## gas-phase ion-pair formation e⁻ + Cu(OH)(Me-amd) → Cu(OH)⁻ + Me-amd⁺ (rearranged) + e⁻, Me-amd: N,N'-dimethylacetamidinato
PBE0-D3(BJ)//ωB97X-D3(BJ) results
remark: not checked against measurements
minimum energy thermochemically required for the reaction at 0 K: 9.96 eV

## gas-phase dissociative ionization e⁻ + Mo(iPrCp)2H → Mo(iPrCp)2⁺ + H + 2 e⁻
B2GP-PLYP-D3(BJ)//ωB97X-D3(BJ) results
remark: not checked against measurements
minimum energy thermochemically required for the reaction at 0 K: 8.37 eV

## gas-phase dissociative electron attachment e⁻ + Se(vinyl)2 → Se(vinyl)⁻ + C2H3
PBE0-D3(BJ)//ωB97X-D3(BJ) results
remark: not checked against measurements
minimum energy thermochemically required for the reaction at 0 K: 0.99 eV

## non-resonant production of the Pb⁺/Br⁻ ion pair by electron impact on gaseous PbBr
PBE0-D3(BJ)//ωB97X-D3(BJ) results
remark: not checked against measurements
minimum energy thermochemically required for the reaction at 0 K: 6.65 eV

## dissociative electron attachment to gas-phase TiI3 yielding I⁻ and TiI2
B2GP-PLYP-D3(BJ)//ωB97X-D3(BJ) results
remark: not checked against measurements
minimum energy thermochemically required for the reaction at 0 K: 0.13 eV

## gas-phase ion-pair formation e⁻ + ZnCl(dmp) → ZnCl⁻ + dmp⁺ (rearranged) + e⁻, dmp: 3-dimethylaminopropyl
ωB97M-V//ωB97X-D3(BJ) results
remark: not checked against measurements
minimum energy thermochemically required for the reaction at 0 K: 6.38 eV

## O-loss channel forming SiF(OH)⁻ in DEA to gaseous SiOF(OH)
B2GP-PLYP-D3(BJ)//ωB97X-D3(BJ) results
remark: not checked against measurements
minimum energy thermochemically required for the reaction at 0 K: 5.57 eV

## PF3⁻ + CuCl fragmentation channel in DEA to gaseous CuCl(PF3)
r2SCAN-D4//ωB97X-D3(BJ) results
remark: not checked against measurements
minimum energy thermochemically required for the reaction at 0 K: 2.15 eV